DFT results

compound, space group, case, functional, remark, result
CuAu-ordered Ga₀.₅Al₀.₅As, "P4̄m2, no. 115", "ruthenium on the gallium site (Ru_Ga), an ordered alloy", DD-RSH-CAM, -, full width at half maximum of the emission band at 300 K for hole capture at charge -1 0.24 eV
tetragonal perovskite barium titanate, -, tungsten on the titanium site (W_Ti), HSE, the perfect host is probably unstable at 0 K, full width at half maximum of the emission band at 300 K for hole capture at charge +1 0.66 eV
3C-SiC, F-43m, Ir on Si's site, DD-RSH-CAM, -, full width at half maximum of the emission band at 300 K for hole capture at charge 0 0.37 eV
indium gallium zinc oxide (ZnInGaO₄), "R3m, no. 160", niobium on the zinc site (Nb_Zn), DD-RSH-CAM, -, full width at half maximum of the emission band at 300 K for hole capture at charge +2 0.79 eV
ordered In₀.₁₂₅Al₀.₈₇₅N, "Cm, no. 8", "tungsten on the aluminum site (W_Al), an ordered alloy, on the 4b site with 4 N neighbours at a mean 1.90 Å", DD-RSH-CAM, -, emission linewidth at 300 K for electron capture by the +2 charge state 0.65 eV
B-tantalum pentoxide, "C2/c, no. 15", chromium at an interstitial site (Crᵢ), HSE, a lower state may be missing; this method missed its lab check on levels, emission linewidth at 300 K for electron capture by the +4 charge state 0.77 eV
cristobalite-like germanium diselenide, "I4̄2d, no. 122", tantalum on the germanium site (Ta_Ge), HSE, this method missed its lab check on levels, emission linewidth at 300 K for electron capture by the +1 charge state 0.23 eV
zirconium silicate (ZrSiO₄), "I4₁/amd, no. 141", yttrium on the zirconium site (Y_Zr), DD-RSH-CAM, a lower state may be missing; a charge may not be stable; this method missed its lab check on levels, emission linewidth at 300 K for electron capture by the 0 charge state 0.83 eV
zincblende aluminum phosphide, -, tantalum on the aluminum site (Ta_Al), DD-RSH-CAM, -, full width at half maximum of the emission band at 300 K for hole capture at charge 0 0.26 eV
ordered Hf₀.₅Zr₀.₅O₂, "Cmmm, no. 65", germanium on the hafnium site (Ge_Hf), DD-RSH-CAM, -, emission linewidth at 300 K for electron capture by the +1 charge state 0.79 eV
α-alumina, "R3̄c, no. 167", ruthenium on the aluminum site (Ru_Al), HSE, -, full width at half maximum of the emission band at 300 K for hole capture at charge -1 0.76 eV
ZrO2, P42/nmc, interstitial Mo, DD-RSH-CAM, a lower state may be missing; a charge may not be stable; this method missed its lab check on levels, emission linewidth at 300 K for electron capture by the +3 charge state 0.63 eV
silicon carbodiimide nitride (Si₂CN₄), "Aea2, no. 41", boron on the carbon site (B_C), HSE, not checked against measurements, emission linewidth at 300 K for electron capture by the 0 charge state 0.65 eV
C, Fd-3m, Be on C's site, HSE, -, emission linewidth at 300 K for electron capture by the -1 charge state 0.47 eV
gallium nitride (GaN), -, chromium at an interstitial site (Crᵢ), DD-RSH-CAM, a lower state may be missing; this method missed its lab check on levels, emission linewidth at 300 K for electron capture by the +3 charge state 0.62 eV
2H-WS2, P63/mmc, F on S's site, DD-RSH-CAM, this method missed its lab check on levels, emission linewidth at 300 K for electron capture by the +1 charge state 0.40 eV